{"compound": "Mn3Fe3Ge2", "space_group": "Pmmm", "system": "1 + 1 superlattice", "method": "PBEsol+DMFT", "maximum dynamically screened moment of a d shell in the paramagnetic state [μB]": 2.587, "maximum short-time (τ = 0) d-shell moment [μB]": 2.954}
{"compound": "TiCrMo2C2N2", "space_group": "P3m1, trigonal", "system": "superlattice, 1/1 stacking", "method": "PBEsol+DMFT", "maximum dynamically screened moment of a d shell in the paramagnetic state [μB]": 0.195, "maximum short-time (τ = 0) d-shell moment [μB]": 1.875, "mass enhancement m*/m": 1.187}
{"compound": "FeNi4Pt", "space_group": "Amm2, orthorhombic", "method": "PBEsol+DMFT", "maximum dynamically screened moment of a d shell in the paramagnetic state [μB]": 2.580, "maximum short-time (τ = 0) d-shell moment [μB]": 2.796}
{"compound": "nickel digermanide", "space_group": "Fm-3m, cubic", "method": "PBEsol+DMFT", "maximum dynamically screened moment of a d shell in the paramagnetic state [μB]": 0.034, "maximum short-time (τ = 0) d-shell moment [μB]": 0.985, "mass enhancement m*/m": 1.103}
{"compound": "Mn3Co", "space_group": "P-6m2", "method": "PBEsol+DMFT", "maximum dynamically screened moment of a d shell in the paramagnetic state [μB]": 0.441, "maximum short-time (τ = 0) d-shell moment [μB]": 2.090, "mass enhancement m*/m": 1.531}
{"compound": "RhIn2", "space_group": "P4/mmm", "method": "PBEsol+DMFT", "maximum dynamically screened moment of a d shell in the paramagnetic state [μB]": 0.054, "maximum short-time (τ = 0) d-shell moment [μB]": 1.141, "mass enhancement m*/m": 1.062}
{"compound": "Co6NiPt", "space_group": "P4/mmm, tetragonal", "system": "superlattice, 1/1 stacking", "method": "PBEsol+DMFT", "maximum dynamically screened moment of a d shell in the paramagnetic state [μB]": 0.980, "maximum short-time (τ = 0) d-shell moment [μB]": 1.676, "mass enhancement m*/m": 2.431}
{"compound": "TaCr2", "space_group": "Fd-3m", "method": "PBEsol+DMFT", "maximum dynamically screened moment of a d shell in the paramagnetic state [μB]": 0.208, "maximum short-time (τ = 0) d-shell moment [μB]": 1.969, "mass enhancement m*/m": 1.214}
{"compound": "Cr3Cu", "space_group": "Pm-3n, cubic", "method": "PBEsol+DMFT", "maximum dynamically screened moment of a d shell in the paramagnetic state [μB]": 0.338, "maximum short-time (τ = 0) d-shell moment [μB]": 2.035, "mass enhancement m*/m": 1.357}
{"compound": "MnCu2Ag2ZnAl2", "space_group": "P4mm, tetragonal", "system": "superlattice, 1/1 stacking", "method": "PBEsol+DMFT", "maximum dynamically screened moment of a d shell in the paramagnetic state [μB]": 3.350, "maximum short-time (τ = 0) d-shell moment [μB]": 3.515}
{"compound": "B2 NiGa", "space_group": "Pm-3m, cubic", "method": "PBEsol+DMFT", "maximum dynamically screened moment of a d shell in the paramagnetic state [μB]": 0.039, "maximum short-time (τ = 0) d-shell moment [μB]": 0.955, "mass enhancement m*/m": 1.194}
{"compound": "ScCoC2", "space_group": "Amm2", "method": "PBEsol+DMFT", "maximum dynamically screened moment of a d shell in the paramagnetic state [μB]": 0.134, "maximum short-time (τ = 0) d-shell moment [μB]": 1.417, "mass enhancement m*/m": 1.267}